First-principles data

Compound & Space group & Case & Functional & Surface energy [J m-2] \\
\hline
Ga$_{3}$PAsSb & #44 & (100)-oriented surface, film 6.0 angstroms in thickness & PET-OMat-S+D3(BJ) (machine-learned potential) & 0.79 \\